First-principles data

DFT-r2SCAN predicts that an atomically thin sheet of copper dichloride has a work function of 6.62 eV.